DFT results

w-BN, (10-10) in-plane biaxial strain of +2%, no out-of-plane cell relaxation
functional: PET-OMat-S (machine-learned potential)
frequency of the lowest Γ-point optical mode (negative values denote imaginary frequencies): 452.8 cm^-1